Computed values

## amorphous In-Zn oxide (In:Zn = 5:1), 12 Zn atoms, defect-free, quenched sample 1
LAK on r2SCAN geometries results
remark: such values missed their lab check; a learned potential made the glass
mean size of the quadrupole coupling C_Q of ⁶⁷Zn (over all): 22.0 MHz
mean size of the quadrupole coupling C_Q of ⁶⁷Zn (over the 8 bonded to 4 O): 22.4 MHz
mean size of the quadrupole coupling C_Q of ⁶⁷Zn (over the 4 bonded to 5 O): 21.2 MHz

## low-density a-InGaZnO4 (ρ = 5.24 g/cm³), 24 Zn atoms, quenched sample no. 4, free of defects
LAK on r2SCAN geometries results
remark: such values missed their lab check; a learned potential made the glass
mean size of the quadrupole coupling C_Q of ⁶⁷Zn (over all): 25.1 MHz
mean size of the quadrupole coupling C_Q of ⁶⁷Zn (over the 21 bonded to 4 O): 22.3 MHz